First-principles data

Compound; Case; Functional; Remark; Result
otherwise H-covered Si(001)-2×1 with a top layer of Ge; band of the symmetric Ge-Si stretch of SiH2 bonded to two Ge (one mode per cell) at the reacting site before the step SiH2* → Si* + H2(g) (bridging the two atoms of one dimer (Ge and Ge)), 2.4 nm² per periodic cell; PBEsol; "not checked against measurements; rough, from few k-points"; IR band intensity per simulation cell (sum over both field directions parallel to the surface) 0.0 km/mol
boron interstitial near the heterointerface of an amorphous Al2O3 film on amorphous InGaZn4O7; depth of 1.2 Å in amorphous InGaZn4O7 from interface 1, 3 O neighbor(s) in charge state +3, 3 O neighbor(s) in charge state +1; HSE06; "one site in one model; one charge is only metastable; not converged with the cell's size; its depth differs with its charge; this method missed its lab check"; "(+3/+2) charge transition level above the a-InGaZn4O7 VBM 4.90 eV; depth of the (+3/+2) defect level below the conduction band edge of amorphous InGaZn4O7 -2.43 eV; (+3/+2) charge transition level above the a-Al2O3 VBM 4.72 eV; depth of the (+3/+2) defect level below the conduction band edge of amorphous Al2O3 0.72 eV"
bare a-Al2O3; "F atom (in F5W; bonded to W; one of 3 alike) of reacted WF6 (split into F5W (on Al and O) and F (on Al)), surface concentration Γ = 0.90 nm⁻²"; PBEsol ΔSCF on r2SCAN+rVV10 geometries; "not checked against measurements; one small patch, and a learned potential made the glass; other products may be lower; less sure, as electrons probably drifted into a level that the hole pulls down"; F 1s XPS chemical shift referenced to the F atom bonded to W in the free WF6 molecule -1.44 eV
gas-phase dissociative ionization e⁻ + Pt(NH2)(acac) → Pt(acac)⁺ + NH2 + 2 e⁻; acac: acetylacetonato; PBE0-D3(BJ)//ωB97X-D3(BJ); not checked against measurements; E_th (thermochemical, 0 K) 10.54 eV